First-principles data

Within Boltzmann equation in PET-MAD, on a structure that the potential relaxed and DFT didn't, Cs2I4O11 (P1) (temperature: 300) is found to have a share of the lattice thermal conductivity that is tunnelling between modes at 300 K by the Boltzmann equation in a learned potential of 50.78 %, a share of the heat-carrying phonons' scattering that is by four-phonon collisions at 300 K by the Boltzmann equation in a learned potential of 17.6 %, a free path beyond which half of the heat is carried at 300 K by the Boltzmann equation in a learned potential of 2.7 nm, a lattice thermal conductivity along a at 300 K by the Boltzmann equation in a learned potential of 0.54 W/(m K), a lattice thermal conductivity along b at 300 K by the Boltzmann equation in a learned potential of 0.52 W/(m K) and a lattice thermal conductivity along c at 300 K by the Boltzmann equation in a learned potential of 0.50 W/(m K). orthorhombic BaTi₂Ge₂Te₃ (Cmcm) was studied in r2SCAN, where its net magnetic moment equals 0.00 μB per atom. Within r2SCAN+U, Cr4O5S (P321) is found to have a density of 4.95 g/cm³ and an energy above competing phases of 116 meV/atom. Within PBE0, triclinic Ba₉Si₁₂O₁₅(CN₂)₆N₈ (P1) is found to have a calculated least direct gap of 5.81 eV and a density of 3.73 g/cm³.